Calculations on an O atom (bonded to 3 In and 1 Zn; 3.10 Å from the defect) at an O vacancy (charge 0; the missing O was bonded to 2 In and 1 Zn; nearest metals In at 1.5 Å, In at 1.9 Å, Zn at 2.1 Å, Zn at 3.6 Å and In at 3.6 Å) in a-InZnO (In:Zn = 2:1) with DFT (r2SCAN) (remark: not checked against measurements; a learned potential made the glass; includes a lasting rearrangement of the glass; with the core hole its sign may differ) yield a ΔEB(O 1s, initial state) with respect to the pristine-film O average of -0.04 eV and a defect-induced initial-state shift in the O 1s binding energy of the same atom of -0.19 eV.
With DFT (r2SCAN), we obtain for an O atom (bonded to 4 Zn; 3.05 Å from the defect) at an O vacancy holding one H (charge +1; as H on metal; the missing O was bonded to 1 In and 3 Zn; nearest metals In at 1.8 Å, Zn at 2.1 Å, Zn at 2.2 Å, Zn at 2.2 Å and In at 3.3 Å) in amorphous In-Zn oxide (In:Zn = 1:3) (remark: not checked against measurements; a learned potential made the glass; without the cell's charged background, about 0.2 eV higher per unit of positive charge; with the core hole its sign may differ) a ΔEB(O 1s, initial state) with respect to the pristine-film O average of 0.28 eV and a defect-induced initial-state shift in the O 1s binding energy of the same atom of 0.28 eV.
With DFT (r2SCAN), we obtain for an O atom (bonded to 1 In and 2 Ga; 3.20 Å from the defect) at interstitial H (charge -1; as a hydroxyl; nearest metals Ga at 2.6 Å, Ga at 2.7 Å, Ga at 2.8 Å, Ga at 2.9 Å and Ga at 3.0 Å) in a-InGaO (In:Ga = 1:5) (remark: not checked against measurements; a learned potential made the glass; metals trap two of the electrons, and in HSE06 such forms are almost never as stable as charge +1; includes a lasting rearrangement of the glass; without the cell's charged background, about 0.2 eV higher per unit of positive charge; with the core hole its sign may differ) a ΔEB(O 1s, initial state) with respect to the pristine-film O average of 0.67 eV and a defect-induced initial-state shift in the O 1s binding energy of the same atom of 0.30 eV.
Calculations on an O atom (bonded to 4 In; 3.10 Å from the defect) at an O vacancy holding one H (charge +1; as H on metal; the missing O was bonded to 3 In; nearest metals In at 2.0 Å, In at 2.0 Å, In at 2.2 Å, Zn at 3.3 Å and In at 3.6 Å) in a-InZnO (In:Zn = 5:1) with DFT (r2SCAN) (remark: not checked against measurements; a learned potential made the glass; without the cell's charged background, about 0.2 eV higher per unit of positive charge; with the core hole its sign may differ) yield a ΔEB(O 1s, initial state) with respect to the pristine-film O average of 0.16 eV and a defect-induced initial-state shift in the O 1s binding energy of the same atom of 0.18 eV.
Calculations on an O atom (bonded to 2 Ga and 2 Zn; 3.23 Å from the defect) at an O vacancy holding one H (charge -1; as H on metal; the missing O was bonded to 4 Zn; nearest metals Zn at 1.6 Å, Zn at 1.7 Å, Zn at 1.7 Å, Zn at 2.2 Å and Zn at 3.5 Å) in a-GaZnO (Ga:Zn = 1:5) with DFT (r2SCAN) (remark: not checked against measurements; a learned potential made the glass; metals trap two of the electrons, and in HSE06 such forms are almost never as stable as charge +1; without the cell's charged background, about 0.2 eV higher per unit of positive charge; with the core hole its sign may differ) yield a ΔEB(O 1s, initial state) with respect to the pristine-film O average of 0.46 eV and a defect-induced initial-state shift in the O 1s binding energy of the same atom of -0.26 eV.
With DFT (r2SCAN), we obtain for an O atom (bonded to 2 Ga and 1 Zn; 2.78 Å from the defect) at interstitial H (charge -1; as H on metal; nearest metals Ga at 1.6 Å, Zn at 2.1 Å, Ga at 2.9 Å, Zn at 3.0 Å and Zn at 3.3 Å) in amorphous Ga-Zn oxide (Ga:Zn = 1:1) (remark: not checked against measurements; a learned potential made the glass; usually not the lowest form at this charge; without the cell's charged background, about 0.2 eV higher per unit of positive charge; with the core hole its sign may differ) a ΔEB(O 1s, initial state) with respect to the pristine-film O average of -0.22 eV and a defect-induced initial-state shift in the O 1s binding energy of the same atom of -0.30 eV.
With DFT (r2SCAN), we obtain for an O atom (neighbours Ga at 1.79 Å (which has 4 O), Zn at 1.94 Å (5 O), Ga at 1.97 Å (6 O)) in amorphous Ga-Zn oxide (Ga:Zn = 5:1) (defect-free, quenched sample 3) (remark: not checked against measurements; a learned potential made the glass) a ΔEB(O 1s, initial state) with respect to the pristine-film O average of -0.32 eV.
Calculations on an O atom (bonded to 2 In and 1 Ga; 3.07 Å from the defect) at an O vacancy (charge +2; the missing O was bonded to 3 In and 1 Zn; nearest metals In at 2.3 Å, In at 2.3 Å, Zn at 2.5 Å, In at 2.5 Å and Ga at 3.4 Å) in amorphous oxide with a metal composition of In:Ga:Zn = 3:2:1 with DFT (r2SCAN) (remark: not checked against measurements; a learned potential made the glass; includes a lasting rearrangement of the glass; without the cell's charged background, about 0.2 eV higher per unit of positive charge; with the core hole its sign may differ) yield a ΔEB(O 1s, initial state) with respect to the pristine-film O average of 0.07 eV and a defect-induced initial-state shift in the O 1s binding energy of the same atom of 0.10 eV.
Calculations on an O atom (bonded to 1 In and 2 Ga; to 2 In and 2 Ga without the defect; 2.81 Å from the defect) at an O vacancy (charge +2; the missing O was bonded to 3 In and 1 Ga; nearest metals Ga at 2.3 Å, In at 2.6 Å, In at 2.6 Å, In at 2.6 Å and Zn at 2.7 Å) in amorphous oxide with a metal composition of In:Ga:Zn = 4:1:1 with DFT (r2SCAN) (remark: not checked against measurements; a learned potential made the glass; without the cell's charged background, about 0.2 eV higher per unit of positive charge; with the core hole its sign may differ) yield a ΔEB(O 1s, initial state) with respect to the pristine-film O average of 0.15 eV and a defect-induced initial-state shift in the O 1s binding energy of the same atom of 0.09 eV.
With DFT (r2SCAN), we obtain for an O atom (bonded to 1 Ga and 3 Zn; 2.51 Å from the defect) at interstitial H (charge -1; as H on metal; nearest metals Ga at 1.6 Å, In at 2.2 Å, Zn at 2.6 Å, Zn at 2.7 Å and Ga at 3.6 Å) in amorphous In-Ga-Zn oxide (In:Ga:Zn = 1:1:2) (remark: not checked against measurements; a learned potential made the glass; usually not the lowest form at this charge; includes a lasting rearrangement of the glass; without the cell's charged background, about 0.2 eV higher per unit of positive charge; with the core hole its sign may differ) a ΔEB(O 1s, initial state) with respect to the pristine-film O average of 0.14 eV and a defect-induced initial-state shift in the O 1s binding energy of the same atom of -0.43 eV.
Calculations on an O atom (bonded to 1 In, 1 Ga and 2 Zn; 3.06 Å from the defect) at an O vacancy holding one H (charge -1; as H on metal; the missing O was bonded to 2 In and 2 Zn; nearest metals In at 1.4 Å, In at 2.3 Å, Zn at 2.4 Å, Zn at 3.1 Å and Zn at 3.1 Å) in amorphous oxide with a metal composition of In:Ga:Zn = 2:1:3 with DFT (r2SCAN) (remark: not checked against measurements; a learned potential made the glass; it may ionize in a larger cell; metals trap two of the electrons, and in HSE06 such forms are almost never as stable as charge +1; without the cell's charged background, about 0.2 eV higher per unit of positive charge; with the core hole its sign may differ) yield a ΔEB(O 1s, initial state) with respect to the pristine-film O average of 0.95 eV and a defect-induced initial-state shift in the O 1s binding energy of the same atom of 0.17 eV.
Calculations on an O atom (bonded to 3 In and 1 Ga; 2.48 Å from the defect) at interstitial H (charge -1; as H on metal; nearest metals Ga at 1.5 Å, In at 2.0 Å, In at 2.8 Å, Ga at 3.1 Å and In at 3.5 Å) in a-InGaO (In:Ga = 1:1) with DFT (r2SCAN) (remark: not checked against measurements; a learned potential made the glass; usually not the lowest form at this charge; without the cell's charged background, about 0.2 eV higher per unit of positive charge; with the core hole its sign may differ) yield a ΔEB(O 1s, initial state) with respect to the pristine-film O average of 0.17 eV and a defect-induced initial-state shift in the O 1s binding energy of the same atom of -0.24 eV.
With DFT (r2SCAN), we obtain for an O atom (bonded to 3 In and 1 Ga; 2.88 Å from the defect) at interstitial H (charge +1; as a hydroxyl; nearest metals Ga at 2.4 Å, In at 2.5 Å, Ga at 2.5 Å, Ga at 2.8 Å and Ga at 3.0 Å) in amorphous oxide with a metal composition of In:Ga:Zn = 2:3:1 (remark: not checked against measurements; a learned potential made the glass; includes a lasting rearrangement of the glass; without the cell's charged background, about 0.2 eV higher per unit of positive charge; with the core hole its sign may differ) a ΔEB(O 1s, initial state) with respect to the pristine-film O average of -0.15 eV and a defect-induced initial-state shift in the O 1s binding energy of the same atom of 0.24 eV.
Calculations on an O atom (bonded to 1 In and 3 Zn; 3.37 Å from the defect) at an O vacancy holding one H (charge -1; as H on metal; the missing O was bonded to 1 Ga and 3 Zn; nearest metals Zn at 1.5 Å, Ga at 1.7 Å, Zn at 2.0 Å, Zn at 2.3 Å and Ga at 3.5 Å) in amorphous oxide with a metal composition of In:Ga:Zn = 1:3:6 with DFT (r2SCAN) (remark: not checked against measurements; a learned potential made the glass; metals trap two of the electrons, and in HSE06 such forms are almost never as stable as charge +1; without the cell's charged background, about 0.2 eV higher per unit of positive charge; with the core hole its sign may differ) yield a ΔEB(O 1s, initial state) with respect to the pristine-film O average of -0.20 eV and a defect-induced initial-state shift in the O 1s binding energy of the same atom of -0.18 eV.
Calculations on an O atom (bonded to 3 In and 1 Ga; 3.41 Å from the defect) at an O vacancy (charge +2; the missing O was bonded to 1 In and 2 Zn; nearest metals Zn at 2.0 Å, In at 2.0 Å, Zn at 2.1 Å, Ga at 3.5 Å and In at 3.7 Å) in amorphous In-Ga-Zn oxide (In:Ga:Zn = 1:2:1) with DFT (r2SCAN) (remark: not checked against measurements; a learned potential made the glass; includes a lasting rearrangement of the glass; without the cell's charged background, about 0.2 eV higher per unit of positive charge; with the core hole its sign may differ) yield a ΔEB(O 1s, initial state) with respect to the pristine-film O average of 0.40 eV and a defect-induced initial-state shift in the O 1s binding energy of the same atom of 0.20 eV.
With DFT (r2SCAN), we obtain for an O atom (bonded to 2 Ga and 1 Zn; 3.67 Å from the defect) at an O vacancy (charge +2; the missing O was bonded to 2 Ga and 1 Zn; nearest metals Zn at 2.2 Å, Ga at 2.9 Å, Ga at 3.4 Å, Ga at 3.4 Å and Zn at 3.4 Å) in a-GaZnO (Ga:Zn = 2:1) (remark: not checked against measurements; a learned potential made the glass; includes a lasting rearrangement of the glass; without the cell's charged background, about 0.2 eV higher per unit of positive charge; with the core hole its sign may differ) a ΔEB(O 1s, initial state) with respect to the pristine-film O average of -0.49 eV and a defect-induced initial-state shift in the O 1s binding energy of the same atom of -0.19 eV.
With DFT (r2SCAN), we obtain for an O atom (bonded to 1 In and 3 Zn; 3.41 Å from the defect) at interstitial H (charge +1; as a hydroxyl; nearest metals Zn at 2.4 Å, Zn at 2.6 Å, Zn at 2.6 Å, Zn at 2.8 Å and Zn at 2.9 Å) in a-InZnO (In:Zn = 1:5) (remark: not checked against measurements; a learned potential made the glass; includes a lasting rearrangement of the glass; without the cell's charged background, about 0.2 eV higher per unit of positive charge; with the core hole its sign may differ) a ΔEB(O 1s, initial state) with respect to the pristine-film O average of 0.31 eV and a defect-induced initial-state shift in the O 1s binding energy of the same atom of -0.13 eV.
With DFT (r2SCAN), we obtain for an O atom (bonded to 1 In, 2 Ga and 1 Zn; 2.95 Å from the defect) at an O vacancy with one H 2.3 Å away (charge -1; as H on metal; the missing O was bonded to 2 In and 1 Zn; the metals nearest to the vacant site are In at 1.6 Å, In at 1.8 Å, Zn at 2.3 Å, Zn at 2.8 Å and Zn at 3.3 Å) in amorphous oxide with a metal composition of In:Ga:Zn = 2:1:2 (remark: not checked against measurements; a learned potential made the glass; metals trap two of the electrons, and in HSE06 such forms are almost never as stable as charge +1; without the cell's charged background, about 0.2 eV higher per unit of positive charge; with the core hole its sign may differ) a ΔEB(O 1s, initial state) with respect to the pristine-film O average of 0.53 eV and a defect-induced initial-state shift in the O 1s binding energy of the same atom of -0.02 eV.
With DFT (r2SCAN), we obtain for an O atom (bonded to 3 In and 1 Zn; 3.67 Å from the defect) at interstitial H (charge +1; as a hydroxyl; nearest metals In at 2.4 Å, In at 2.4 Å, Ga at 2.4 Å, Zn at 2.6 Å and Zn at 3.2 Å) in amorphous In-Ga-Zn oxide (In:Ga:Zn = 3:1:2) (remark: not checked against measurements; a learned potential made the glass; without the cell's charged background, about 0.2 eV higher per unit of positive charge; with the core hole its sign may differ) a ΔEB(O 1s, initial state) with respect to the pristine-film O average of -0.10 eV and a defect-induced initial-state shift in the O 1s binding energy of the same atom of 0.10 eV.
With DFT (r2SCAN), we obtain for an O atom (bonded to 2 In and 2 Zn; 2.68 Å from the defect) at an O vacancy (charge 0; the missing O was bonded to 2 In, 1 Ga and 1 Zn; nearest metals Ga at 2.2 Å, Zn at 2.2 Å, In at 2.3 Å, In at 2.6 Å and In at 3.0 Å) in amorphous oxide with a metal composition of In:Ga:Zn = 2:1:1 (remark: not checked against measurements; a learned potential made the glass; includes a lasting rearrangement of the glass; with the core hole its sign may differ) a ΔEB(O 1s, initial state) with respect to the pristine-film O average of 0.23 eV and a defect-induced initial-state shift in the O 1s binding energy of the same atom of 0.37 eV.
With DFT (r2SCAN), we obtain for an O atom (bonded to 3 In and 1 Zn; 2.97 Å from the defect) at an O vacancy holding one H (charge +1; as H on metal; the missing O was bonded to 2 In, 1 Ga and 1 Zn; nearest metals Ga at 1.8 Å, Zn at 2.3 Å, In at 2.6 Å, In at 2.9 Å and In at 3.1 Å) in amorphous oxide with a metal composition of In:Ga:Zn = 3:1:1 (remark: not checked against measurements; a learned potential made the glass; without the cell's charged background, about 0.2 eV higher per unit of positive charge; with the core hole its sign may differ) a ΔEB(O 1s, initial state) with respect to the pristine-film O average of 0.17 eV and a defect-induced initial-state shift in the O 1s binding energy of the same atom of 0.06 eV.
With DFT (r2SCAN), we obtain for an O atom (bonded to 2 In and 2 Zn; 2.84 Å from the defect) at interstitial H (charge +1; as a hydroxyl; nearest metals Zn at 2.4 Å, In at 2.5 Å, In at 2.6 Å, In at 2.7 Å and In at 3.0 Å) in amorphous oxide with a metal composition of In:Ga:Zn = 5:1:6 (remark: not checked against measurements; a learned potential made the glass; the structure isn't a minimum in HSE06; without the cell's charged background, about 0.2 eV higher per unit of positive charge; with the core hole its sign may differ) a ΔEB(O 1s, initial state) with respect to the pristine-film O average of 0.07 eV and a defect-induced initial-state shift in the O 1s binding energy of the same atom of 0.11 eV.
Calculations on an O atom (bonded to 1 Ga and 3 Zn; 2.86 Å from the defect) at an O vacancy (charge 0; the missing O was bonded to 1 Ga and 2 Zn; nearest metals Zn at 1.6 Å, Zn at 1.6 Å, Ga at 1.6 Å, Zn at 3.3 Å and Zn at 3.4 Å) in a-GaZnO (Ga:Zn = 1:2) with DFT (r2SCAN) (remark: not checked against measurements; a learned potential made the glass; with the core hole its sign may differ) yield a ΔEB(O 1s, initial state) with respect to the pristine-film O average of -0.18 eV and a defect-induced initial-state shift in the O 1s binding energy of the same atom of -0.17 eV.
With DFT (r2SCAN), we obtain for an O atom (bonded to 3 In and 1 Ga; 3.81 Å from the defect) at an O vacancy (charge 0; the missing O was bonded to 3 Ga; nearest metals Ga at 1.5 Å, Ga at 1.5 Å, Ga at 2.4 Å, Ga at 3.0 Å and Ga at 3.0 Å) in a-InGaO (In:Ga = 1:2) (remark: not checked against measurements; a learned potential made the glass; with the core hole its sign may differ) a ΔEB(O 1s, initial state) with respect to the pristine-film O average of -0.04 eV and a defect-induced initial-state shift in the O 1s binding energy of the same atom of -0.08 eV.
With DFT (r2SCAN), we obtain for an O atom (bonded to 1 In and 3 Zn; 2.74 Å from the defect) at interstitial H (charge -1; as a hydroxyl; nearest metals Zn at 2.3 Å, Zn at 2.4 Å, In at 2.8 Å, Zn at 3.0 Å and In at 3.0 Å) in a-InZnO (In:Zn = 1:2) (remark: not checked against measurements; a learned potential made the glass; it may ionize in a larger cell; metals trap two of the electrons, and in HSE06 such forms are almost never as stable as charge +1; without the cell's charged background, about 0.2 eV higher per unit of positive charge; with the core hole its sign may differ) a ΔEB(O 1s, initial state) with respect to the pristine-film O average of -0.20 eV and a defect-induced initial-state shift in the O 1s binding energy of the same atom of -0.22 eV.
Calculations on an O atom (bonded to 1 In and 2 Zn; 3.42 Å from the defect) at interstitial H (charge +1; as a hydroxyl; nearest metals In at 2.6 Å, In at 2.6 Å, In at 2.8 Å, Zn at 2.9 Å and Zn at 3.1 Å) in amorphous In-Zn oxide (In:Zn = 1:1) with DFT (r2SCAN) (remark: not checked against measurements; a learned potential made the glass; without the cell's charged background, about 0.2 eV higher per unit of positive charge; with the core hole its sign may differ) yield a ΔEB(O 1s, initial state) with respect to the pristine-film O average of -0.04 eV and a defect-induced initial-state shift in the O 1s binding energy of the same atom of 0.00 eV.
Calculations on an O atom (neighbours Ga at 1.91 Å (which has 3 O), Zn at 1.97 Å (4 O), In at 2.20 Å (6 O), Zn at 2.24 Å (5 O); 2.88 Å from the defect) at an O vacancy holding one H (charge -1; as H on metal; the missing O was bonded to 1 In, 1 Ga and 1 Zn; nearest metals Zn at 1.7 Å, In at 1.9 Å, Ga at 2.3 Å, Ga at 2.6 Å and Ga at 3.1 Å) in amorphous InGaZnO4 with DFT (r2SCAN) (remark: not checked against measurements; a learned potential made the glass; it may ionize in a larger cell; metals trap two of the electrons, and in HSE06 such forms are almost never as stable as charge +1; without the cell's charged background, about 0.2 eV higher per unit of positive charge; with the core hole its sign may differ) yield a ΔEB(O 1s, initial state) with respect to the pristine-film O average of 0.01 eV and a defect-induced initial-state shift in the O 1s binding energy of the same atom of 0.52 eV.
Calculations on an O atom (bonded to 4 In; 3.70 Å from the defect) at interstitial H (charge -1; as a hydroxyl; nearest metals In at 2.7 Å, In at 2.8 Å, Zn at 2.9 Å, In at 3.2 Å and In at 3.3 Å) in amorphous In-Ga-Zn oxide (In:Ga:Zn = 10:1:1) with DFT (r2SCAN) (remark: not checked against measurements; a learned potential made the glass; it may ionize in a larger cell; metals trap two of the electrons, and in HSE06 such forms are almost never as stable as charge +1; without the cell's charged background, about 0.2 eV higher per unit of positive charge; with the core hole its sign may differ) yield a ΔEB(O 1s, initial state) with respect to the pristine-film O average of 0.15 eV and a defect-induced initial-state shift in the O 1s binding energy of the same atom of 0.05 eV.
Calculations on an O atom (bonded to 2 Ga and 2 Zn; 2.23 Å from the defect) at an O vacancy with one H 3.9 Å away (charge -1; as H on metal; the missing O was bonded to 1 Ga and 3 Zn; the metals nearest to the vacant site are Ga at 1.6 Å, Zn at 1.6 Å, Ga at 2.0 Å, Ga at 3.2 Å and Ga at 3.3 Å) in amorphous In-Ga-Zn oxide (In:Ga:Zn = 1:3:2) with DFT (r2SCAN) (remark: not checked against measurements; a learned potential made the glass; it may ionize in a larger cell; metals trap two of the electrons, and in HSE06 such forms are almost never as stable as charge +1; without the cell's charged background, about 0.2 eV higher per unit of positive charge; with the core hole its sign may differ) yield a ΔEB(O 1s, initial state) with respect to the pristine-film O average of -0.03 eV and a defect-induced initial-state shift in the O 1s binding energy of the same atom of -0.08 eV.
Calculations on an O atom (bonded to 3 Ga; 3.05 Å from the defect) at interstitial H (charge -1; as a hydroxyl; nearest metals Ga at 2.4 Å, Ga at 2.4 Å, Ga at 2.9 Å, Ga at 3.3 Å and Ga at 3.4 Å) in amorphous Ga2O3 with DFT (r2SCAN) (remark: not checked against measurements; a learned potential made the glass; metals trap two of the electrons; includes a lasting rearrangement of the glass; without the cell's charged background, about 0.2 eV higher per unit of positive charge; with the core hole its sign may differ) yield a ΔEB(O 1s, initial state) with respect to the pristine-film O average of 0.13 eV and a defect-induced initial-state shift in the O 1s binding energy of the same atom of 0.14 eV.
With DFT (r2SCAN), we obtain for an O atom (bonded to 3 Ga; to 4 Ga without the defect; 3.56 Å from the defect) at interstitial H (charge +1; as a hydroxyl; nearest metals Ga at 2.4 Å, In at 2.6 Å, In at 2.7 Å, In at 2.8 Å and In at 3.1 Å) in a-InGaO (In:Ga = 3:1) (remark: not checked against measurements; a learned potential made the glass; without the cell's charged background, about 0.2 eV higher per unit of positive charge; with the core hole its sign may differ) a ΔEB(O 1s, initial state) with respect to the pristine-film O average of 0.40 eV and a defect-induced initial-state shift in the O 1s binding energy of the same atom of 0.21 eV.